{"formula": "TiV2", "sg": "Fd-3m", "case": "on the lattice of HfV2", "xc": "r²SCAN", "net magnetic moment μ [μB/atom]": 0.6}
{"formula": "Y3TiO6", "sg": "P-62m", "case": "+1% biaxial strain in the (0001) plane", "xc": "GGA-PBEsol", "net magnetic moment μ [μB/atom]": 0.1}
{"formula": "trigonal Cu2CoAl", "sg": "#156", "case": "using the Ir2CoAl cell parameters", "xc": "LDA (VWN)", "remark": "doubtful", "net magnetic moment μ [μB/atom]": 0.3}
{"formula": "orthorhombic Fe6CoPd", "sg": "#38", "case": "+0.75% [100]/[010] shear strain", "xc": "GGA-PBEsol", "net magnetic moment μ [μB/atom]": 2.2}
{"formula": "orthorhombic Ca4Co6O13", "sg": "#42", "xc": "PBE+U", "net magnetic moment μ [μB/atom]": 0.0}
{"formula": "CuNiCl4", "sg": "Cmmm", "case": "on the lattice of CuFeCl4", "xc": "GGA-PBEsol", "net magnetic moment μ [μB/atom]": 0.2}
{"formula": "MnFe2", "sg": "Fmmm", "case": "+1.5% shear strain between [001] and [100]", "xc": "LAK", "net magnetic moment μ [μB/atom]": 2.8}
{"formula": "bcc Fe", "sg": "Im-3m", "xc": "DFT-LDA", "net magnetic moment μ [μB/atom]": 2.0, "experimental value": "saturation moment per atom 2.22 μB (from saturation magnetisation)"}
{"formula": "LuCoMnO4", "sg": "R3m", "case": "-4.5% biaxial strain in the (0001) plane", "xc": "GGA-PBE", "net magnetic moment μ [μB/atom]": 0.9}
{"formula": "triclinic Na2LiNi3O6", "sg": "#2", "case": "(010) biaxial strain, ε = -3%", "xc": "GGA-PBEsol", "net magnetic moment μ [μB/atom]": 0.2}
{"formula": "orthorhombic Na2FeO4", "sg": "#63", "case": "(001) biaxial strain, ε = -0.8%", "xc": "r²SCAN", "net magnetic moment μ [μB/atom]": 0.3}
{"formula": "MnRuO3", "sg": "R3c", "case": "-2% biaxial strain in the (0001) plane", "xc": "GGA-PBE", "net magnetic moment μ [μB/atom]": 0.6}
{"formula": "CoAgCu", "sg": "P3m1", "xc": "GGA-PBE", "net magnetic moment μ [μB/atom]": 0.0}
{"formula": "orthorhombic Fe7Ni", "sg": "#65", "xc": "GGA-PBEsol", "net magnetic moment μ [μB/atom]": 2.2}
{"formula": "hexagonal CoCu", "sg": "#187", "case": "(10-10) biaxial strain, ε = -1.6%", "xc": "GGA-PBE", "net magnetic moment μ [μB/atom]": 0.8}
{"formula": "rhombohedral Co4GaGe3", "sg": "#146", "case": "(11-20) biaxial strain, ε = -1%", "xc": "DFT-LDA", "net magnetic moment μ [μB/atom]": 0.1}
{"formula": "Fe2Co7Pd", "sg": "P3m1", "xc": "GGA-PBE", "net magnetic moment μ [μB/atom]": 1.7}
{"formula": "trigonal RuCo5", "sg": "#164", "case": "-3.6% biaxial strain in (0001), no Poisson relaxation", "xc": "GGA-PBE", "net magnetic moment μ [μB/atom]": 1.2}
{"formula": "rhombohedral CrTaN2", "sg": "#166", "case": "using the CrMoN2 cell parameters", "xc": "r²SCAN", "net magnetic moment μ [μB/atom]": 0.6}
{"formula": "CoPt2Cu", "sg": "Pmmm", "xc": "GGA-PBE", "net magnetic moment μ [μB/atom]": 0.7}
{"formula": "cubic Ag4NiF7", "sg": "#216", "xc": "PBE+U", "net magnetic moment μ [μB/atom]": 0.1}
{"formula": "hexagonal FeAs", "sg": "#194", "xc": "DFT-LDA", "remark": "not the ground state", "net magnetic moment μ [μB/atom]": 0.0}
{"formula": "tetragonal CdMnSb2", "sg": "#129", "xc": "r²SCAN", "net magnetic moment μ [μB/atom]": 0.0}
{"formula": "Fe2CoNi", "sg": "I-4m2", "case": "-1.2% uniaxial strain along [110]", "xc": "GGA-PBEsol", "net magnetic moment μ [μB/atom]": 1.8}
{"formula": "orthorhombic TiCr2Ge6", "sg": "#21", "case": "(001) biaxial strain, ε = -1.5%", "xc": "GGA-PBE", "net magnetic moment μ [μB/atom]": 0.2}
{"formula": "trigonal WReS3Te", "sg": "#156", "xc": "r2SCAN+rVV10", "net magnetic moment μ [μB/atom]": 0.1}
{"formula": "Ba4Ca3Mg13Ni4", "sg": "P4/m", "xc": "GGA-PBE", "net magnetic moment μ [μB/atom]": 0.0}
{"formula": "trigonal K3ScV2O8", "sg": "#164", "xc": "PBE+U", "net magnetic moment μ [μB/atom]": 0.0}
{"formula": "trigonal W2MoReSe8", "sg": "#156", "case": "8 GPa", "xc": "DFT-LDA", "net magnetic moment μ [μB/atom]": 0.0}
{"formula": "MnNi2Ge2", "sg": "Cmcm", "case": "+5.4% shear strain between [010] and [100]", "xc": "GGA-PBE", "net magnetic moment μ [μB/atom]": 0.7}
{"formula": "cubic MgFe6O8", "sg": "#225", "xc": "r²SCAN", "net magnetic moment μ [μB/atom]": 1.5}
{"formula": "rhombohedral ZrCrN2", "sg": "#166", "case": "6 GPa", "xc": "r²SCAN", "net magnetic moment μ [μB/atom]": 0.5}